* monoclinic Co$_{2}$Ni$_{5}$ (No. 12): r²SCAN elastic shear modulus 95 GPa, E-modulus 249 GPa
* CrVO4-type InPO4 (Cmcm): r²SCAN elastic shear modulus 58 GPa, E-modulus 146 GPa